compound  symmetry  method  magnetic moment [μB/atom]
NpYK2Te4  P2/m, No. 10  r2SCAN+rVV10  0.0
Np2AcK3Te6  C2/m, No. 12  r2SCAN+rVV10  0.7
Zn3CuV  C2/m, No. 12  r²SCAN  0.0
RuCrVSi  F-43m, No. 216  r²SCAN  0.2
Fe2Si  Cmcm  r²SCAN  1.5
HfNbRu2  Pmma  r²SCAN  0.1
CuBa3Sb2O9  Cc, No. 9  r2SCAN+U  0.0
MnCs4Br6  R-3c, No. 167  r2SCAN+U+rVV10  0.0
CoK2Cl4  P21/m, No. 11  r2SCAN+U+rVV10  0.0
Re3UCs2O12  R-3m, No. 166  r2SCAN+U  0.1
BiPd6Mn  P4/mmm, No. 123  r²SCAN  0.6
MoVNb4  P-3m1, No. 164  r²SCAN  0.2
NiCoY2C  P4/mmm, No. 123  r²SCAN  0.0
U3MnLi3S8  R-3m, No. 166  r²SCAN  0.8
Eu2SI2  R-3m  r2SCAN+rVV10  2.8
CuMgRhO4  Imma  r2SCAN+U  0.0
Ti4Ni3Zn2  C2/m  r²SCAN  0.3
FeCu4Li3O8  C2/m, No. 12  r2SCAN+U  0.6
PtPd2Rh2  Cmcm, No. 63  r²SCAN  0.0
V2LiBr8  C2/m, No. 12  r2SCAN+U+rVV10  0.3
MnTi4Sb2  I4/mcm, No. 140  r²SCAN  0.1
Ga2La2Ge  Cmcm, No. 63  r²SCAN  0.0
Co5Ta  Cmmm, No. 65  r²SCAN  1.1
Ti2FeGe2  P4/mbm  r²SCAN  0.0